{"compound": "α-CsSb", "space_group": "P212121", "system": "(102) surface", "method": "r2SCAN", "surface energy γ [J/m2]": 0.17}
{"compound": "Sc3CoGa11", "space_group": "P4/mmm", "system": "(100) surface, no spin", "method": "r2SCAN", "surface energy γ [J/m2]": 1.19}
{"compound": "monoclinic WO3 (tungsten(VI) oxide)", "space_group": "Cc", "system": "(110) facet", "method": "r2SCAN+U", "remark": "may be polar", "surface energy γ [J/m2]": 0.69}
{"compound": "monoclinic Pt6Si5", "space_group": "P21/m", "system": "(115) facet", "method": "r2SCAN", "surface energy γ [J/m2]": 1.63}